DFT results

At the RPBE ΔSCF on r2SCAN+rVV10 geometries level, a C atom (bonded to 2 H, C and I) of intact adsorbed EtI on clean (0001) surface of ruthenium (coverage 0.99 per nm²) (remark: not checked against measurements; at best metastable, as a reacted form is lower) shows a core-level C 1s binding-energy shift (relative to C bonded to 2 H, C and I in gaseous EtI, after adding the adsorbate-free surface's work function) of -2.74 eV.
At the HSE06 ΔSCF on r2SCAN+rVV10 geometries level, a C atom (bonded to 2 H, O and C; one of 4 alike) of intact adsorbed Hf(OEt)4 on α-cristobalite SiO2(101) with 4.9 single silanols per nm² (coverage 0.61 per nm²) (remark: not checked against measurements; at best metastable, as a reacted form is lower) shows a core-level C 1s binding-energy shift (relative to C bonded to 2 H, O and C in gaseous Hf(OEt)4) of -0.43 eV.
According to PBEsol ΔSCF on r2SCAN+rVV10 geometries, a C atom (bonded to 3 H and N; one of 6 alike) of intact adsorbed ZrCp(NMe2)3 on hydroxylated monoclinic HfO2(-111) surface (2.3 terminal OH/nm², 2.3 bridging OH/nm²) (coverage 0.76 per nm²) (remark: not checked against measurements) has a C 1s binding energy shift with respect to C bound to 3 H and one N in gas-phase CpZr(NMe2)3 of -0.13 eV.
At the r2SCAN ΔSCF on r2SCAN+rVV10 geometries level, a C atom (bonded to 3 H and C; one of 2 alike) of intact adsorbed acetone on unpassivated silicon (100) in the p(2×2) tilted-dimer structure (coverage 0.85 per nm²) (remark: not checked against measurements) shows a core-level C 1s binding-energy shift (relative to C bonded to 3 H and C in gaseous acetone) of -1.66 eV, an initial-state part of the C 1s shift (relative to C bonded to 3 H and C in gaseous acetone) of 0.25 eV and a final-state (screening) part of the C 1s shift (relative to C bonded to 3 H and C in gaseous acetone) of -1.91 eV.
According to PBEsol ΔSCF on r2SCAN geometries, C on Al's site next to F on O's site in α-Al2O3 (R-3c) (charge +2, atom: C with 3 O at 1.30 to 1.31 Å, part of the defect) (remark: such values missed their lab check; less sure, as charge may have moved towards the hole) has a C 1s binding energy minus that of carbon substituting for aluminum in charge state +1 of 0.36 eV.
At the PBEsol ΔSCF on r2SCAN+rVV10 geometries level, a C atom (bonded to 2 H, O and C) of intact adsorbed SiMe3(OEt) on clean (110) surface of molybdenum (coverage 0.89 per nm²) (remark: not checked against measurements) shows a core-level C 1s binding-energy shift (relative to C bonded to 2 H, O and C in gaseous SiMe3(OEt), after adding the adsorbate-free surface's work function) of -0.80 eV.